{"formula": "monoclinic MgZn2Te3", "sg": "Cc", "case": "Zn-site vacancy, Wyckoff 4a (0.0, 0.25, 0.5), at the chemical potential limit that most favors the defect", "xc": "r2SCAN+rVV10 with HSE06 band edges", "remark": "further charges may be stable", "formation energy with Fermi level at valence band top (charge +2) [eV]": 2.05, "formation energy with Fermi level at valence band top (charge -1) [eV]": 2.29, "formation energy with Fermi level at valence band top (charge -2) [eV]": 3.26}
{"formula": "monoclinic HfO2", "case": "Sc at the Hf position adjacent to Ta at the Hf position", "xc": "PBE0", "transition level above valence band (+1/0) [eV]": 0.75, "transition level above valence band (0/-1) [eV]": 5.18, "transition level above valence band (-1/-2) [eV]": 5.79}
{"formula": "(001)-oriented monoclinic V7Al45 surface", "sg": "C2/m", "case": "VAl6 termination above Al", "xc": "r²SCAN", "work function [eV]": 4.47}
{"formula": "SrCu2O2", "sg": "I41/amd", "case": "La on Sr's site", "xc": "HSE", "remark": "further charges may be stable", "transition level above valence band (+1/-1) [eV]": 3.16, "transition level below conduction band (+1/-1) [eV]": 0.03}
{"formula": "monoclinic Ba4Ga2O7", "sg": "P2_1/c", "case": "K at the Ba position, 4e site (0.25, 0.55, 0.79)", "xc": "r2SCAN with HSE06 band edges", "remark": "further charges may be stable", "emission width at 300 K (electron capture at charge 0) [eV]": 0.63}
{"formula": "orthorhombic Ca2MgAs2", "sg": "Cmc2_1", "case": "native As interstitial, under the most favorable growth conditions for the defect", "xc": "r2SCAN+rVV10 with HSE06 band edges", "remark": "further charges may be stable", "formation energy with Fermi level in mid gap [eV]": 1.99}
{"formula": "KZn2(BO3)Cl2", "sg": "R32", "case": "F on O's site", "xc": "r2SCAN with HSE06 band edges", "transition level above valence band (+1/-1) [eV]": 3.96, "transition level below conduction band (+1/-1) [eV]": 1.63}
{"formula": "YRu2Si2", "sg": "I4/mmm", "case": "(001) surface, ending in half a plane of Y over Si", "xc": "r²SCAN", "work function [eV]": 2.39}
{"formula": "(110)-oriented tetragonal Ba2CoAuN surface", "sg": "P4/mmm", "case": "a half layer of Ba termination above CoAuN", "xc": "r²SCAN", "work function [eV]": 2.24}
{"formula": "α-GaN", "case": "Ge at the Ga position adjacent to Mn at the Ga position", "xc": "r²SCAN", "binding energy (positive if they attract) (Ge_Ga(+1) + Mn_Ga(+1) → Ge_Ga–Mn_Ga(+2)) [eV]": -0.32, "binding energy (positive if they attract) (Ge_Ga(+1) + Mn_Ga(0) → Ge_Ga–Mn_Ga(+1)) [eV]": 0.11, "binding energy (positive if they attract) (Ge_Ga(+1) + Mn_Ga(-1) → Ge_Ga–Mn_Ga(0)) [eV]": 0.52}
{"formula": "(100)-oriented cubic Pd3Ga7 surface", "sg": "Im-3m", "case": "PdGa4 termination above 2 Ga", "xc": "r²SCAN", "work function [eV]": 4.07}
{"formula": "(001)-oriented tetragonal Fe5B2P surface", "sg": "I4/mcm", "case": "a half layer of P termination above 2 Fe", "xc": "r²SCAN", "surface energy [J/m²]": 1.78}
{"formula": "monoclinic InSbSe", "sg": "Pm", "xc": "r2SCAN+rVV10", "nearest neighbours (In–Se) [Å]": 2.63, "nearest neighbours (In–Sb) [Å]": 2.81}
{"formula": "(101)-oriented tetragonal Ca4BiSbO surface", "sg": "I4mm", "case": "a half layer of CaO termination above Ca, from the bulk band edges", "xc": "HSE", "electron affinity [eV]": 1.48}
{"formula": "CrNb3S6", "sg": "P6322", "case": "neutral Cr vacancy, Cr-rich", "xc": "r²SCAN", "unrelaxed formation energy [eV]": 1.83, "change of net moment [μB]": -4.6}
{"formula": "(10-10)-oriented hexagonal CdS surface", "sg": "P6_3mc", "case": "CdS termination above Cd2S2", "xc": "r2SCAN+rVV10", "filled surface states above valence top [eV]": 0.47, "tensile surface stress averaged over directions [N/m]": -0.1}
{"formula": "(100)-oriented tetragonal Sr2MgWO6 surface", "sg": "I4/m", "case": "O termination above O, from the bulk band edges", "xc": "r²SCAN", "electron affinity [eV]": 3.11}
{"formula": "α-MgAgSb", "case": "native Ag interstitial, under the most favorable growth conditions for the defect", "xc": "r2SCAN with HSE06 band edges", "formation energy with Fermi level at valence band top (charge +1) [eV]": 0.58, "formation energy with Fermi level at valence band top (charge 0) [eV]": 0.87}
{"formula": "(100)-oriented orthorhombic Sr10Al4Si6O surface", "sg": "Immm", "case": "Sr10Al4Si6O termination above Sr10Al4Si6O", "xc": "r²SCAN", "work function [eV]": 3.20}
{"formula": "rhombohedral TlLuTe2", "sg": "R-3m", "case": "Zr at the Lu position", "xc": "r2SCAN+rVV10 with HSE06 band edges", "transition level above valence band (+1/0) [eV]": 0.21, "transition level below conduction band (+1/0) [eV]": 0.75, "transition level above valence band (0/-1) [eV]": 0.61, "transition level below conduction band (0/-1) [eV]": 0.35}
{"formula": "zinc-blende GaP", "sg": "F-43m", "case": "Mg at the Ga position adjacent to an interstitial H atom", "xc": "HSE", "binding energy (positive if they attract) (Mg_Ga(-1) + H_i(+1) → Mg_Ga–H_i(0)) [eV]": 0.78, "binding energy (positive if they attract) (Mg_Ga(-1) + H_i(-1) → Mg_Ga–H_i(-2)) [eV]": -0.20}
{"formula": "Sc2Mo3O12", "sg": "Pbcn", "case": "V on Sc's site", "xc": "r2SCAN with HSE06 band edges", "remark": "further charges may be stable", "zero phonon line (hole capture at charge 0) [eV]": 2.79, "relaxation energy (hole capture at charge 0) [eV]": 0.76, "mean phonon energy (hole capture at charge 0) [meV]": 99, "lower bound on the Huang Rhys factor (hole capture at charge 0)": 7.7, "classical barrier to nonradiative capture (hole capture at charge 0) [eV]": 1.35, "emission peak if radiative (hole capture at charge 0) [eV]": 2.03}
{"formula": "Sr2V0.125Ti0.875O4", "sg": "I4/mmm", "case": "random-alloy phase", "xc": "HSE", "theoretical band gap [eV]": 2.86}
{"formula": "orthorhombic ordered Sc0.5Al0.5N", "sg": "Pmc2_1", "case": "N-site vacancy, 2a (0, 0.18, 0.56)", "xc": "r2SCAN with HSE06 band edges", "unpaired electrons (charge +3)": 0.00, "unpaired electrons (charge +2)": 1, "unpaired electrons (charge +1)": 0.00, "unpaired electrons (charge 0)": 1, "unpaired electrons (charge -1)": 0.00, "unpaired electrons (charge -2)": 1}